First-principles data

Hf(NMe2)4 adsorbed on GaN(0001), with three F for every four top Ga atoms, coverage 0.95 × 10¹⁴ cm⁻², molecular state by r2SCAN+rVV10 (remark: partly dissociated, with a bond stretched by over 18%; the slab has an unscreened polarization field; a bond of the surface opens) → shortest Hf-F bond length between adsorbate and surface 2.14 Å, shortest N-Ga bond length between adsorbate and surface 2.02 Å, largest Hf-N bond length change upon adsorption 0.378 Å, largest C-N bond length change upon adsorption 0.053 Å, largest C-H bond length change upon adsorption -0.010 Å
CoH(PF3)4* → CoH(PF3)3* + PF3* on Cl-precovered, Si-terminated CoSi2(111) (5.4 Cl/nm²), supercell area of 1.49 nm² by r2SCAN+rVV10//rev-vdW-DF2 (remark: the same calculation in rev-vdW-DF2 missed its lab check on clean surfaces' barriers; the barrier may be too high, as the path starts above the reactants' lowest state; only an estimate, as no saddle converged) → activation barrier relative to the adsorbed reactant 2.32 eV, transition-state energy referenced to the vapor-phase reactant 1.47 eV, transition-state energy relative to that on the clean surface, both referenced to the gas phase 0.18 eV
a-InGaZnO (In:Ga:Zn = 1:3:6), O atom (of those within 4 Å) whose 1s level changes most at an O vacancy (charge 0) by LAK on r2SCAN geometries (remark: such values missed their lab check; a learned potential made the glass; some sites may ionize in a larger cell; some sites include a lasting rearrangement of the glass) → ¹⁷O NMR quadrupolar coupling magnitude abs(C_Q), averaged over 33 sites 3.23 MHz, smallest absolute ¹⁷O NQCC (C_Q) of 33 oxygen sites 1.30 MHz, unsigned ¹⁷O QCC (C_Q), max. over 33 sites 5.37 MHz, site-to-site variation in the absolute ¹⁷O quadrupole coupling constant C_Q (1σ, 33 sites) 1.27 MHz, unsigned ¹⁷O QCC (C_Q), avg. of the 3 O(1 Ga, 2 Zn) sites 4.45 MHz
periclase (magnesium monoxide), defect pair of Na substituting for Mg and Na substituting for Mg (Na(Mg)–Na(Mg)), charge -1, spin 1/2, about C2v symmetry, nucleus: Mg with 6 O at 2.03 to 2.12 Å, 2.05 Å from the atom with the most spin, mean of 2 alike by PBEsol on HSE06 geometries (remark: HSE06, which gave the structure, may spread the hole too far; the isotropic part lacks core polarization) → isotropic part of the ²⁵Mg hyperfine tensor 2.40 MHz, anisotropic ²⁵Mg hyperfine coupling constant b (A∥ = a + 2b) -0.28 MHz
AlH(CH3)2Cl* + NiCl* → AlH(CH3)Cl* + Ni(CH3)Cl* on Ni2Al3(10-11) (Al termination) by r2SCAN+rVV10//rev-vdW-DF2 (remark: this method puts whole depositions too far uphill) → ΔE_r (each adsorbed species calculated separately) -0.24 eV
bare Pt(111), ordered monolayer of the phosphonic acid C10H6F17O3P (R-PO(OH)2 → RPO3H* + ½ H2, R = 1H,1H,2H,2H-perfluorodecyl), 3 molecules per nm², 1 per cell by rev-vdW-DF2 (remark: this kind of calculation missed its lab check) → molecular layer thickness, taken as the vertical distance from the uncoated surface's top atom to the layer's top atom, H not counted 13.3 Å
gas-phase reaction Si(CH3)2(N(CH3)2)(NH2) + NH3 → Si(CH3)(N(CH3)2)(NH2)2 + CH4 by transition-state theory with Eckart tunneling on ωB97M-V//ωB97X-D3(BJ) (remark: this method missed its lab check on rates) → base-10 logarithm of the limiting high-pressure rate constant k_∞ in cm³ molecule⁻¹ s⁻¹ at 100 °C -41.9, base-10 logarithm of the limiting high-pressure rate constant k_∞ in cm³ molecule⁻¹ s⁻¹ at 200 °C -36.1, base-10 logarithm of the limiting high-pressure rate constant k_∞ in cm³ molecule⁻¹ s⁻¹ at 300 °C -32.3, base-10 logarithm of the limiting high-pressure rate constant k_∞ in cm³ molecule⁻¹ s⁻¹ at 400 °C -29.5
acetic acid adsorbed on α-cristobalite SiO2(101) with 4.9 Si-H per nm², coverage 0.61 per nm², reacted: C2H5O2 (with H from the surface, on Si) by r2SCAN+rVV10 (remark: not checked against measurements; other products may be lower) → reactive adsorption energy from the gas (negative if exothermic) -1.53 eV
SiO2 layer on the 4H-SiC(1-100) surface, Si atom (bonded to 3 C at 1.94 to 1.96 Å; 0.0 Å from the defect's centre; 0.2 Å into the 4H-SiC from the interface) at a Si dangling bond (backed by three C) (charge -1; 0.2 Å into the 4H-SiC from the interface) in a stack by r2SCAN ΔSCF on HSE06 geometries (remark: atoms' shifts narrowly missed their lab check; one small model of the interface; the frozen core made Si's shifts 12% too large in test molecules) → Si 2p core-level shift relative to the mean binding energy inside defect-free 4H-SiC -2.38 eV
zinc-blende GaP [F-43m], As on Ga's site, charge -1, spin 1/2, about C3v symmetry, nucleus: P with 3 Ga at 2.33 to 2.35 Å and 1 As at 2.42 Å, 2.42 Å from the atom with the most spin, mean of 3 alike by DD-PBE0 on HSE06 geometries (remark: a mean over unlike nuclei or directions; the isotropic part lacks core polarization) → ³¹P Fermi contact hyperfine constant 84.8 MHz, ³¹P anisotropic hyperfine coupling constant b (A∥ = a + 2b) 38.6 MHz
Si-H bond cleavage of cluster SiH(GeH3)2-H (SiGe model) by HF(aq) with H3O⁺(aq), 3 more waters included explicitly, 1 mol dm⁻³ etchant with its components already associated, proceeds directly with no adduct by PBE0-D3(BJ)/SMD//B3LYP-D4 (remark: this method missed its lab check; the change with temperature is unreliable) → log10(k_Eyring/s⁻¹) per bond at 80 °C with 1 mol/L pre-associated etchant -3.0
the aqueous oxidation of the Ge-H bond of GeH(SiH3)2-H (a cluster model of SiGe) by peracetic acid with HF, 3 further explicit waters, etchant at 1 mol/L, its parts already together, one-step oxidation by r2SCAN-D4/SMD//B3LYP-D4 (remark: this method missed its lab check) → Gibbs free energy of the reactant complex relative to the separated reactants at 25 °C 27.5 kJ/mol, activation free energy ΔG‡ with respect to the isolated reactants for Ge–H/O–O cleavage and Ge–O/H–O formation with 2 H transferred at 25 °C 66.2 kJ/mol, ΔG_PC relative to isolated reactants (T = 25 °C) -331.4 kJ/mol